r²SCAN predicts that O interstitial in amorphous In-Ga-Zn-O (In:Ga:Zn = 1:2:1) (charge -1, with O bonded to Ga at 1.89 Å, Ga at 1.97 Å) (remark: a learned potential made the glass) has a net charge on that O (Bader partitioning) of -0.86 e.
r²SCAN gives interstitial O in amorphous In-Ga-Zn oxide (In:Ga:Zn = 3:2:1) (charge -1, with O bonded to Zn at 2.04 Å, In at 2.14 Å, In at 2.18 Å) (remark: a learned potential made the glass) a net charge on that O (Bader partitioning) of -1.07 e.
r²SCAN predicts that O interstitial in amorphous In-Ga-Zn-O (In:Ga:Zn = 10:1:1) (defect charge state -1, O forming 2.13, 2.14 and 2.18 Å bonds with In) (remark: a learned potential made the glass) has a net charge on that O (Bader partitioning) of -1.18 e.